First-principles data

At the PBE+D3 level, ordered In$_{1.5}$Al$_{1.5}$N$_{2}$As (#156) shows a calculated energy gap of 0.00 eV.

According to GW (G0W0 from PBE), ordered Cs$_{0.5}$Rb$_{0.5}$MgCl$_{3}$ (#187) (under biaxial strain of -3% in the (0001) plane) has a calculated energy gap of 7.72 eV.

At the PBEsol level, NiPdGe$_{2}$ (#11) shows a calculated energy gap of 0.00 eV.

At the HSE06@PBE level, Al$_{3}$P$_{2}$As (#44) (under uniaxial strain of +2% in the [001] direction) shows a calculated energy gap of 2.07 eV.

According to HSE06@PBE, Ga$_{3}$NO$_{3}$ (#176) (under biaxial strain of -0.5% in the (0001) plane) has a calculated energy gap of 1.50 eV.

At the LDA+U level, PtNiF$_{6}$ (#148) (under biaxial strain of -0.75% in the (0001) plane) shows a calculated energy gap of 2.06 eV.

At the LDA (VWN) level, SnCdO$_{2}$ (#99) (external pressure of 1 GPa) shows a calculated energy gap of 0.30 eV.

At the LDA level, Ge$_{2}$SbAsTe$_{5}$ (#156) (under uniaxial strain of -1.6% in the [1$\bar{1}$00] direction) shows a calculated energy gap of 0.15 eV.

At the PBE level, Pd$_{3}$Co$_{5}$ (#187) (under uniaxial strain of +1% in the [0001] direction) shows a calculated energy gap of 0.00 eV.

According to TPSS, cubic Rh$_{2}$NiO$_{4}$ (remark: not the ground state) has a calculated energy gap of 0.00 eV.

According to PBE, Li$_{6}$SiWO$_{8}$ (#111) (remark: doubtful: the gap is so narrow that the bands may be crossed or inverted) has a calculated energy gap of 0.13 eV.

At the HSE06@PBE level, CuAu-ordered InGaP2 (P-4m2) (-1% biaxial strain in the (001) plane) shows a calculated energy gap of 1.53 eV. As measured, InGaP2 (phase not stated) has a band gap of 1.83 eV (p-type layer in tandem cell).

At the HSE06@PBE level, ordered In$_{0.5}$Ga$_{0.5}$AlO$_{3}$ (#146) (under uniaxial strain of +2.4% in the [0001] direction) shows a calculated energy gap of 4.68 eV.

At the HSE06 level, SnGe (P3m1) shows a calculated energy gap of 0.00 eV.

According to PBE, PtCoSi$_{2}$ (#4) (under biaxial strain of -1% in the (001) plane) has a calculated energy gap of 0.00 eV.

According to LDA, 2H delafossite GaCuO$_{2}$ has a calculated energy gap of 0.84 eV. Experimentally, GaCuO2 (delafossite) has an optical gap of 3.6 eV (direct absorption edge).